Simulation summary

| formula | space group | system | functional | remark | ⁷Li Fermi contact coupling A_iso [MHz] | anisotropic ⁷Li hyperfine constant b (A∥ = a + 2b) [MHz] | quadrupole coupling constant χ(⁷Li) [MHz] | integrated spin magnetization in the atom's Voronoi volume [electrons] |
|---|---|---|---|---|---|---|---|---|
| wurtzite GaN | P63mc | F on N's site next to Li on Ga's site, charge +1, spin 1/2, about Cs symmetry, nucleus: Li with 3 N at 1.92 to 2.37 Å and 1 F at 2.07 Å, part of the defect, 2.37 Å from the atom with the most spin | DD-PBE0 on HSE06 geometries | - | -7.79 | 2.67 | 0.40 | 0.024 |
| magnesium monoxide | - | interstitial hydrogen atom neighboring a lithium-for-magnesium substitution, charge -1, spin 1/2, about C3v symmetry, nucleus: Li with 1 H at 1.69 Å and 3 O at 2.00 Å, part of the defect, 1.69 Å from the atom with the most spin | PBEsol on HSE06 geometries | this charge is never the stable one | 19.0 | 3.78 | -0.03 | 0.014 |
| aluminium nitride | - | lithium-for-aluminum substitution neighboring a hafnium-for-aluminum substitution, charge +1, spin 1, about Cs symmetry, nucleus: Li with 4 N at 1.93 to 2.14 Å, part of the defect, 2.14 Å from the atom with the most spin | r²SCAN on HSE06 geometries | - | 0.49 | -1.87 | 0.27 | 0.078 |